We ran r2SCAN+rVV10 on CaAl2S4 [I-4] and found that its magnetic moment per atom is 0.0 μB per atom.
When MgAgAl [Pnma] is calculated with r²SCAN, the magnetic moment per atom is 0.0 μB per atom.
We ran r²SCAN on Hf2MoGe2 [P4/mbm] and found that its magnetic moment per atom is 0.0 μB per atom.
When FeGeO3 (iron metagermanate) [P-1, triclinic] is calculated with r²SCAN, the magnetic moment per atom is 0.8 μB per atom.
We ran GGA-PBEsol on sodium lithium platinum hydride (NaLi2PtH3) [P4/mmm, tetragonal] and found that its magnetic moment per atom is 0.0 μB per atom.
When GeBrF [P21] is calculated with r2SCAN+rVV10, the magnetic moment per atom is 0.0 μB per atom.
When the Ti-Cu compound Ti3Cu [P4/mmm, tetragonal] is calculated with r²SCAN, the magnetic moment per atom is 1.0 μB per atom.
When the Dy-Pt-Be compound DyPt3Be2 [P6/mmm, hexagonal] is calculated with r²SCAN (remark: 4f moments left out), the magnetic moment per atom is 0.0 μB per atom.
We ran r²SCAN on BaCO3 (barium carbonate) [R3m, rhombohedral] and found that its magnetic moment per atom is 0.0 μB per atom.
When molybdenum indium silicide (MoInSi2) [P4/mmm, tetragonal] is calculated with r2SCAN+rVV10, the magnetic moment per atom is 0.0 μB per atom.
When the Ba-Co-Al compound BaCo2Al9 [P6/mmm, hexagonal] is calculated with r²SCAN, the magnetic moment per atom is 0.0 μB per atom.
When lithium silver arsenide (Li7Ag2As3) [Imm2, orthorhombic] is calculated with HSE, the magnetic moment per atom is 0.0 μB per atom.
We ran GGA-PBEsol on erbium scandium oxide (ErSc3O6) [Ibca, orthorhombic] (remark: 4f moments left out) and found that its magnetic moment per atom is 0.0 μB per atom.
We ran r2SCAN+rVV10 on HgBN [Pma2, orthorhombic] and found that its magnetic moment per atom is 0.0 μB per atom.
When tetragonal barium dioxide [I4/mmm, tetragonal] is calculated with r2SCAN+rVV10, the magnetic moment per atom is 0.0 μB per atom.
When GeHSeF [P21, monoclinic] is calculated with r²SCAN, the magnetic moment per atom is 0.0 μB per atom.